Simulation summary

With r2SCAN meta-GGA, we obtain for a Zn atom (bonded to 4 O; 3.75 Å from the defect) at an O vacancy holding one H (charge -1; as H on metal; the missing O was bonded to 1 In and 3 Zn; nearest metals Zn at 1.9 Å, Zn at 2.1 Å, In at 2.3 Å, Zn at 2.4 Å and Zn at 2.8 Å) in amorphous ternary oxide containing indium and zinc in a mole ratio of 1 to 2 (remark: not checked against measurements; a learned potential made the glass; it may ionize in a larger cell; metals trap two of the electrons, and in HSE06 such forms are almost never as stable as charge +1; without the cell's charged background, about 0.2 eV higher per unit of positive charge; with the core hole its sign may differ) an initial-state Zn 1s core-level binding energy shift relative to the Zn average in the defect-free film of 0.02 eV and a ΔEB(Zn 1s, initial state) with respect to the same site in the defect-free cell of 0.16 eV.
Calculations on a Zn atom (neighbours O at 1.89, 1.90 and 1.95 Å; nearest metal Zn at 2.83 Å; 2.84 Å from the defect) at an O vacancy (charge +2; the missing O was bonded to 4 Zn; nearest metals Zn at 2.2 Å, Zn at 2.6 Å, Zn at 2.8 Å, Ga at 3.1 Å and Zn at 3.3 Å) in amorphous ternary oxide containing gallium and zinc in a mole ratio of 1 to 2 with r2SCAN meta-GGA (remark: not checked against measurements; a learned potential made the glass; includes a lasting rearrangement of the glass; without the cell's charged background, about 0.2 eV higher per unit of positive charge; with the core hole its sign may differ) yield an initial-state Zn 1s core-level binding energy shift relative to the Zn average in the defect-free film of 0.26 eV and a ΔEB(Zn 1s, initial state) with respect to the same site in the defect-free cell of 0.40 eV.
Calculations on a Zn atom (bonded to 4 O; 3.44 Å from the defect) at an O vacancy (charge +2; the missing O was bonded to 1 In and 3 Zn; nearest metals Zn at 2.1 Å, Zn at 2.1 Å, In at 2.5 Å, Zn at 2.8 Å and In at 3.3 Å) in amorphous ternary oxide containing indium and zinc in a mole ratio of 1 to 3 with r2SCAN meta-GGA (remark: not checked against measurements; a learned potential made the glass; without the cell's charged background, about 0.2 eV higher per unit of positive charge; with the core hole its sign may differ) yield an initial-state Zn 1s core-level binding energy shift relative to the Zn average in the defect-free film of 0.36 eV and a ΔEB(Zn 1s, initial state) with respect to the same site in the defect-free cell of 0.28 eV.
Calculations on a Zn atom (bonded to 4 O and 1 H; to 4 O without the defect; 1.95 Å from the defect) at an O vacancy with one H 2.6 Å away (charge -1; as H on metal; the missing O was bonded to 1 Ga and 2 Zn; the metals nearest to the vacant site are Zn at 1.4 Å, Zn at 1.5 Å, Zn at 1.8 Å, Ga at 2.5 Å and Zn at 2.9 Å) in amorphous ternary oxide containing gallium and zinc in a mole ratio of 1 to 5 with r2SCAN meta-GGA (remark: not checked against measurements; a learned potential made the glass; it may ionize in a larger cell; metals trap two of the electrons, and in HSE06 such forms are almost never as stable as charge +1; without the cell's charged background, about 0.2 eV higher per unit of positive charge; with the core hole its sign may differ) yield an initial-state Zn 1s core-level binding energy shift relative to the Zn average in the defect-free film of -0.10 eV and a ΔEB(Zn 1s, initial state) with respect to the same site in the defect-free cell of 0.07 eV.
Calculations on a Zn atom (bonded to 4 O; 3.61 Å from the defect) at an O vacancy (charge +2; the missing O was bonded to 1 Ga and 2 Zn; nearest metals Zn at 1.9 Å, Ga at 2.4 Å, Zn at 2.4 Å, Ga at 2.7 Å and Zn at 2.8 Å) in amorphous ternary oxide containing gallium and zinc in a mole ratio of 1 to 1 with r2SCAN meta-GGA (remark: not checked against measurements; a learned potential made the glass; without the cell's charged background, about 0.2 eV higher per unit of positive charge; with the core hole its sign may differ) yield an initial-state Zn 1s core-level binding energy shift relative to the Zn average in the defect-free film of 0.51 eV and a ΔEB(Zn 1s, initial state) with respect to the same site in the defect-free cell of 0.34 eV.
With r2SCAN meta-GGA, we obtain for a Zn atom (bonded to 4 O; 2.51 Å from the defect) at interstitial H (charge +1; as a hydroxyl; nearest metals Ga at 2.3 Å, Zn at 2.5 Å, Zn at 2.5 Å, Ga at 2.9 Å and Ga at 3.1 Å) in amorphous ternary oxide containing gallium and zinc in a mole ratio of 2 to 1 (remark: not checked against measurements; a learned potential made the glass; without the cell's charged background, about 0.2 eV higher per unit of positive charge; with the core hole its sign may differ) an initial-state Zn 1s core-level binding energy shift relative to the Zn average in the defect-free film of 0.33 eV and a ΔEB(Zn 1s, initial state) with respect to the same site in the defect-free cell of 0.55 eV.
Calculations on a Zn atom (bonded to 4 O; 3.93 Å from the defect) at interstitial H (charge -1; as H on metal; nearest metals Zn at 1.6 Å, Zn at 1.7 Å, Zn at 2.8 Å, Zn at 2.8 Å and Ga at 2.9 Å) in amorphous 1:3:6 indium-gallium-zinc oxide with r2SCAN meta-GGA (remark: not checked against measurements; a learned potential made the glass; usually not the lowest form at this charge; includes a lasting rearrangement of the glass; without the cell's charged background, about 0.2 eV higher per unit of positive charge; with the core hole its sign may differ) yield an initial-state Zn 1s core-level binding energy shift relative to the Zn average in the defect-free film of -0.16 eV and a ΔEB(Zn 1s, initial state) with respect to the same site in the defect-free cell of -0.17 eV.
With r2SCAN meta-GGA, we obtain for a Zn atom (bonded to 4 O; 2.40 Å from the defect) at interstitial H (charge -1; as H on metal; nearest metals Zn at 1.6 Å, Zn at 1.7 Å, Zn at 2.4 Å, Zn at 2.5 Å and In at 3.1 Å) in amorphous ternary oxide containing indium and zinc in a mole ratio of 1 to 5 (remark: not checked against measurements; a learned potential made the glass; usually not the lowest form at this charge; without the cell's charged background, about 0.2 eV higher per unit of positive charge; with the core hole its sign may differ) an initial-state Zn 1s core-level binding energy shift relative to the Zn average in the defect-free film of 0.06 eV and a ΔEB(Zn 1s, initial state) with respect to the same site in the defect-free cell of -0.08 eV.